Calculated properties

Within RPBE//rev-vdW-DF2, the MoSi2(10-11) surface reaction C2H5* → CH3CH* + H* (hexagonal crystal structure, Si-terminated slab) is found to have an E_a from the adsorbed reactant of 1.02 eV. Within ωB97M-V//ωB97X-D3(BJ), formation of the H⁺ fragment ion from gaseous AlH2Cl⁺ by neutral loss of AlHCl (remark: not checked against measurements) is found to have a 0 K dissociation energy of 6.33 eV. Within HSE06 on r2SCAN geometries, an O atom (bonded to 3 In and 1 Ga; 3.32 Å from the defect) at an O vacancy (charge +2; the missing O was bonded to 2 In and 1 Zn; nearest metals In at 2.2 Å, In at 2.4 Å, Zn at 2.6 Å, Zn at 3.7 Å and Zn at 3.7 Å) in amorphous InGaZnO4 of low density (5.53 g/cm³) (remark: such values missed their lab check; a learned potential made the glass) is found to have a ¹⁷O NMR quadrupolar coupling parameter C_Q of -2.88 MHz. a (110) MgO/CaO superlattice in the rock-salt structure (P4/mmm phase, stress-free 1/1 cation-layer sequence, a ≤ b along the pseudocubic axes) was studied in PBEsol on r2SCAN+rVV10 geometries (remark: not checked against measurements), where its mean Mg Born charge Z* parallel to a equals 2.08 e, its average Mg Born charge Z* parallel to b equals 2.08 e, its average Born effective charge of Mg along the c axis equals 2.14 e, its mean Ca Born charge Z* parallel to a equals 2.36 e, its average Ca Born charge Z* parallel to b equals 2.36 e and its average Born effective charge of Ca along the c axis equals 2.27 e. Within r2SCAN+rVV10, BuPO3H2 adsorbed on bare monoclinic WO3(001) (molecularly adsorbed at 0.92 per nm²) is found to have a surface deformation energy of 0.52 eV, an adsorbate deformation energy of 0.24 eV, an interaction energy between the distorted adsorbate and distorted surface of -3.23 eV and a dispersion component of the adsorption energy from the nonlocal correlation functional of -0.63 eV. the ligand-dissociation step Ir(CF3C(O)CC(CF3)O)* ⟶ Ir* + CF3C(O)CC(CF3)O* at the Ir(111) surface was studied in harmonic transition-state theory on RPBE//rev-vdW-DF2, where its log10 k_f(200 °C) in s⁻¹ equals 4.0, its log10 k_f(300 °C) in s⁻¹ equals 5.7, its log10 k_f(400 °C) in s⁻¹ equals 6.8 and its 300 °C reverse rate constant per site at unit coverages, log10(k/s⁻¹) equals 6.5. Within PBEsol ΔSCF on r2SCAN+rVV10 geometries, a C atom (in C5H8O2; bonded to H and 2 C) of reacted acetylacetone (enol) (inserted into a surface Ge-Si bond) on OH/H-terminated Si0.5Ge0.5(100) (OH on Si and H on Ge of each dimer, alternating sides along the row) (surface coverage 0.82 nm⁻²) (remark: not checked against measurements; one random arrangement of the alloy; other products may be lower) is found to have a ΔE_B(C 1s) relative to gas-phase acacH (C bonded to H and 2 C) of -1.62 eV. Within DFT (r2SCAN), an O atom (bonded to 1 In and 2 Ga at 1.82 to 2.12 Å) in amorphous In-Ga mixed oxide with a molar In-to-Ga ratio of 1:2 (no defects, quench #2) (remark: such values missed their lab check; a learned potential made the glass) is found to have a ¹⁷O NMR quadrupolar coupling parameter C_Q of 5.09 MHz and an EFG asymmetry parameter η of 0.52.